Simulation summary

## Fe4NaN4 (#87)
r2SCAN results
shear elastic modulus: 37 GPa
tensile modulus: 99 GPa

## VNi8Si2 (Immm)
r2SCAN results
shear elastic modulus: 95 GPa
tensile modulus: 250 GPa

## ordered Mg0.75Zn0.25O (#139)
r2SCAN results
shear elastic modulus: 118 GPa
tensile modulus: 288 GPa

## Ir5Ni5Ba7Rb3O30 (#160)
r2SCAN results
shear elastic modulus: 35 GPa
tensile modulus: 93 GPa

## Cr3MnB8 (R-3m)
r2SCAN results
shear elastic modulus: 229.5 GPa
tensile modulus: 528 GPa

## NaSrCd2GeBi (#11)
r2SCAN+rVV10 results
shear elastic modulus: 22 GPa
tensile modulus: 56 GPa

## Mo3VLi2N6 (#8)
PBEsol results
shear elastic modulus: 180 GPa
tensile modulus: 437 GPa

## Cu7LaO12 (#204)
r2SCAN+U results
shear elastic modulus: 96 GPa
tensile modulus: 249 GPa

## Cu3AgS8 (#148)
r2SCAN+rVV10 results
shear elastic modulus: 34 GPa
tensile modulus: 91 GPa

## BaCs12I14 (#148)
r2SCAN results
shear elastic modulus: 7 GPa
tensile modulus: 17 GPa

## CaMn3V4O12 (C2/m)
r2SCAN+U results
shear elastic modulus: 103 GPa
tensile modulus: 265 GPa

## FeO2 (#46)
r2SCAN+U results
shear elastic modulus: 7 GPa
tensile modulus: 19 GPa

## Al9Fe21O40 (#5)
r2SCAN+U results
shear elastic modulus: 74 GPa
tensile modulus: 195 GPa

## YGd3K2Cl8 (#2)
r2SCAN results
shear elastic modulus: 18 GPa
tensile modulus: 45 GPa

## OsRe4C (#25)
r2SCAN results
shear elastic modulus: 240 GPa
tensile modulus: 603 GPa

## WBO4 (#38)
r2SCAN+U results
shear elastic modulus: 120 GPa
tensile modulus: 297 GPa

## Fe2Co5Ga (P4/mmm)
r2SCAN results
shear elastic modulus: 104 GPa
tensile modulus: 265 GPa

## MnCoF6 (#15)
r2SCAN+U results
shear elastic modulus: 34 GPa
tensile modulus: 74 GPa

## GaGeAs2 (#8)
r2SCAN results
shear elastic modulus: 30 GPa
tensile modulus: 75 GPa

## Ti4O4N (I4/m)
r2SCAN results
shear elastic modulus: 122 GPa
tensile modulus: 309 GPa

## Cr2AgNa2O8 (#14)
r2SCAN+U results
shear elastic modulus: 12 GPa
tensile modulus: 30 GPa

## BiYPb3Se3 (#221)
r2SCAN+rVV10 results
shear elastic modulus: 26 GPa
tensile modulus: 68 GPa

## VO (C2/m)
r2SCAN+U results
shear elastic modulus: 109 GPa
tensile modulus: 274 GPa

## Tl3HgNi4O14 (R-3m)
r2SCAN results
shear elastic modulus: 97 GPa
tensile modulus: 251 GPa

## L12 Mn3Sb (#221)
r2SCAN results
shear elastic modulus: 43 GPa
tensile modulus: 107 GPa

## Ni4MnMg (#216)
r2SCAN results
shear elastic modulus: 77 GPa
tensile modulus: 198 GPa

## AlO4N (#169)
r2SCAN results
shear elastic modulus: 17 GPa
tensile modulus: 41 GPa

## Cs2Fe2VO9P (#12)
r2SCAN+U results
shear elastic modulus: 21 GPa
tensile modulus: 51 GPa

## Cu2Co3Y (#191)
r2SCAN results
shear elastic modulus: 56 GPa
tensile modulus: 146 GPa

## AlPd6FeB (#75)
r2SCAN results
shear elastic modulus: 46 GPa
tensile modulus: 127 GPa

## ε-TaN (#189)
r2SCAN results
shear elastic modulus: 199 GPa
tensile modulus: 497 GPa
expt.: Young's modulus 575.65 GPa (ε, 293 K)

## Ti2Ba3O7 (#42)
r2SCAN results
shear elastic modulus: 53 GPa
tensile modulus: 135 GPa